CH<sub>3</sub>N* → CH<sub>3</sub>* + N* on the Al-terminated Ni<sub>2</sub>Al<sub>3</sub>(10-11) surface by optB88-vdW//rev-vdW-DF2 (remark: the same calculation in rev-vdW-DF2 missed its lab check) => activation energy from the adsorbed reactant 1.48 eV
InN (P6<sub>3</sub>mc), wurtzite, uniaxial tension along [10-10], all other stress components relaxed by GGA-PBEsol (remark: the same calculation in r2SCAN missed its lab check) => ideal tensile strength (ITS, first local maximum in true stress) 23.1 GPa